Simulation summary

Within r2SCAN, Nb2MoIrO8 (space group Imm2) is found to have a magnetic moment of 0.08 μB per atom.